Computed values

Within EAM (force field), MoTa₃ (P2/m, #10) is found to have a volume of 17.3 Å³/atom.
Hf₂N₄Si (I-42d, #122) was studied in optB86b-vdW, where its mean electron mass equals 0.57 m_e.